Calculated properties

With r²SCANh, we obtain for Ga2TiO5 [Cmcm] a total magnetic moment per atom of 0.00 μB/atom.
Calculations on Li₂Ag₅F₁₂ [P1̄] with DFT-r2SCAN yield an E_f of -1.63 eV per atom.
With DFT-r2SCAN, we obtain for MgGa₂TiO₆ [P2/c] a computed minimum vertical gap between the valence and conduction bands of 3.52 eV.
Calculations on WNi₂B₂ [C2/m] with DFT-PBEsol yield a total magnetic moment per atom of 0.00 μB/atom.